{"compound": "ZrMnGa5", "space_group": "No. 123", "system": "substitutional tantalum impurity at the zirconium site (TaZr), substitution level 1/4", "method": "SevenNet-l3i5 (machine-learned potential)", "substitutional energy [eV]": 1.39}
{"compound": "Y6NiI10", "space_group": "P-1", "system": "Hf substituting for Y (site 1 of 3), 1 in 12", "method": "GGA-PBEsol", "substitutional energy [eV]": 1.84}
{"compound": "Ga4NP2As", "space_group": "No. 115", "system": "substitutional tin impurity at the phosphorus site (SnP), substitution level 1/8", "method": "GGA-PBEsol", "substitutional energy [eV]": 2.03}
{"compound": "Ba2CaTaO6", "space_group": "No. 12", "system": "substitutional potassium impurity at the calcium site (KCa), substitution level 1/4", "method": "r²SCAN", "substitutional energy [eV]": 6.48}
{"compound": "Ba2CaBiO6", "space_group": "No. 148", "system": "substitutional cadmium impurity at the calcium site (CdCa), substitution level 1/4", "method": "HSE", "remark": "doubtful: it includes the strain energy of another functional's geometry", "substitutional energy [eV]": 3.75}
{"compound": "Sr3Ta4O12", "space_group": "No. 204", "system": "substitutional calcium impurity at the strontium site (CaSr), substitution level 1/6", "method": "MACE-MPA-0 (machine-learned potential)", "substitutional energy [eV]": 0.37}
{"compound": "Sc4BiTe3", "space_group": "No. 139", "system": "substitutional manganese impurity at the bismuth site (MnBi), substitution level 1/4", "method": "GGA-PBEsol", "substitutional energy [eV]": 1.96}
{"compound": "Ba3Mg4Zn4", "space_group": "No. 121", "system": "substitutional potassium impurity at the barium site (KBa), substitution level 1/9", "method": "mBEEF", "remark": "doubtful: it includes the strain energy of another functional's geometry", "substitutional energy [eV]": 0.91}